Calculated properties

zinc-blende BN, Cr$_{\mathrm{B}}$ center, charge 0, spin 3/2, about C2v symmetry, nucleus: Cr with 4 N at 1.81 to 1.82 Å, part of the defect and with the most spin; DD-PBE0 on HSE06 geometries (remark: not checked against measurements); ⁵³Cr quadrupole coupling constant 47.5 MHz
hexagonal La2O3 [P-3m1], Al on La's site next to a vacancy of O, charge -1, spin 1/2, on the O site with 4 La at a mean 2.39 Å, about Cs symmetry, nucleus: La with 7 O at 2.36 to 2.77 Å, 4.01 Å from the atom with the most spin, mean of 2 alike; r2SCAN on HSE06 geometries (remark: hardly checked against measurements for such a metal; the orbital term is left out, and may be large; the isotropic part lacks core polarization); isotropic hyperfine constant a$_{iso}$ of ¹³⁹La 7.32 MHz; ¹³⁹La dipolar hyperfine term A$_{dip}$ (A∥ = A$_{iso}$ + 2A_dip) 0.24 MHz
monoclinic ZrO2 [P21/c], As on O's site, on the O site with 3 Zr neighbours at a mean 2.09 Å, net spin 0 μB at charge +3 and 1 μB at charge +2, in a metastable form at charge +3; HISS (remark: it has rearranged away from the named sites; one charge is never the lowest (negative U); the host also self-traps holes; such values missed their lab check); vertical photoluminescence energy for hole capture at charge +2 1.67 eV; optical ionization energy (vertical) for hole detrapping from charge +3 5.02 eV
amorphous In-Ga-Zn-O (In:Ga:Zn = 3:2:1), In atom (bonded to 5 O at 2.07 to 2.30 Å), sample 6, generated by quenching, no defect introduced; HSE06 on r2SCAN geometries (remark: such values missed their lab check, which had only other elements; a learned potential made the glass); ¹¹⁵In quadrupolar coupling constant C_Q 247 MHz
a 6-layer stack of MoS2 in AbA BcB CaC BcB CaC BcB stacking, sites lettered from the bottom, anions in capitals; r2SCAN+rVV10; interlayer distance between the facing atomic planes of layers 1 and 2 from the bottom 3.105 Å; interlayer distance between the facing atomic planes of layers 2 and 3 from the bottom 3.095 Å; interlayer distance between the facing atomic planes of layers 3 and 4 from the bottom 3.093 Å; interlayer distance between the facing atomic planes of layers 4 and 5 from the bottom 3.095 Å; interlayer distance between the facing atomic planes of layers 5 and 6 from the bottom 3.106 Å
isolated Ag adatom on the bare RuO$_{2}$(110) surface; r2SCAN+rVV10 (remark: this method missed its lab check on barriers; the slab's magnetism may be an artefact); lowest-barrier direction's hop activation energy 0.082 eV
gaseous Hguan, name: N,N'-diisopropyl-N'',N''-dimethylguanidine; G0W0@ωB97X-D3(BJ)//ωB97X-D3(BJ); ionization energy of occupied level 7, counted from the highest, degenerate levels grouped 12.7 eV; ionization energy of occupied level 8, counted from the highest, degenerate levels grouped 12.8 eV; ionization energy of occupied level 9, counted from the highest, degenerate levels grouped 13.2 eV; ionization energy of occupied level 10, counted from the highest, degenerate levels grouped 13.5 eV; ionization energy of occupied level 11, counted from the highest, degenerate levels grouped 13.6 eV; ionization energy of occupied level 12, counted from the highest, degenerate levels grouped 13.9 eV
Si$_{3}$N$_{4}$ (amorphous, surface NH$_{2}$: 4.3 nm⁻², surface NH: 4.3 nm⁻²), etch step (*N)2(*NH)Si(NH2) + HF(g) + H2O(g) → (*N)(*NH)SiF(NH2) + *NH + H2O(g) (HF breaking the Si-N back bond (to *N), with H2O as the proton's relay), scission of the 1.81 Å bond at the Si with starting Si-N bonds of 1.71, 1.71, 1.81 and 1.85 Å, in-plane cell area 1.16 nm²; RPBE//r2SCAN+rVV10 (remark: not checked against measurements; a better way to the gas may need less; its edge-sharing tetrahedra may be unusually reactive; one patch of a glass that a learned potential made; one site of one small amorphous model; the surface is metastable, as it has a lower form); energy required to desorb the volatile reaction product 0.12 eV
anatase TiO$_{2}$ supercell of 16 formula units with 1 Be and 1 W substituting for Ti, fully optimized lattice, most stable atomic arrangement found; r2SCAN+rVV10 (remark: this method missed its lab check; the rutile cell is partly reconstructed; the rutile cell can't hold a distortion that may lower it; these methods wrongly put other TiO2 phases below rutile); ΔE$_{tot}$ w.r.t. the rutile-type phase 29.5 meV per formula unit
acid attack by aqueous H$_{3}$O⁺ on the silicon nitride model cluster Si(NH$_{2}$)$_{2}$(OH)-NHSiH$_{3}$ with hydrolysis of its Si–N bond, with 4 extra explicit water molecules and 1 M etchant, via an associative route; LC-ωPBE-D3(BJ)/SMD//B3LYP-D4 (remark: this method missed its lab check); ΔG for forming the fourth intermediate, an adduct, from the isolated reactants at 25 °C -38.9 kJ/mol; ΔG‡ of TS5 measured from the separated reactants (3 H transfers, 25 °C) -13.2 kJ/mol; ΔG(INT5, adduct) at 25 °C relative to separated reactants -82.1 kJ/mol; Gibbs energy of the sixth activated complex (Si-N cleavage) minus the summed Gibbs energies of the isolated reactants at 25 °C -54.4 kJ/mol; free energy of the product complex with respect to the isolated reactants at 25 °C -111.9 kJ/mol
Si0.5Ge0.5(100)-(2×1), with one H on each dimer atom, C atom (in C4H10AlO; bonded to 3 H and C; one of 2 alike) of the adsorbed product of the step Si-H* + AlMe2(OiPr) → Si-AlMe(OiPr)* + CH4, coverage 0.82 per nm²; r2SCAN+rVV10 (remark: one random arrangement of the alloy; the product may have lower forms); d_C-H 1.09 Å; length of the C–C bond 1.52 Å; z − z(top heavy atom of the adsorbate-free surface) 4.1 Å
Ge(111):H (1 H per topmost Ge), ordered monolayer of the alkyne C12H5F17 (Ge-H* + R-C≡CH → Ge-CH=CHR*, R = 1H,1H,2H,2H-perfluorodecyl), 3.61 molecules/nm², 2 per cell; BEEF-vdW on rev-vdW-DF2 geometries (remark: not checked against measurements); energy change per molecule on reaction of the gas with the uncoated surface (negative if energy is released) -2.55 eV